Computed values

[r2SCAN] chalcopyrite CuAlSe2: net magnetic moment = 0.00 μB per atom